1. TmTh2Pt2AgSn3 (space group P3m1): r²SCAN+rVV10 (remark: 4f moments left out) net spin moment 0.0 Bohr magnetons per atom
2. In3AsTe2 (space group P-3m1): r²SCAN+rVV10 net spin moment 0.0 Bohr magnetons per atom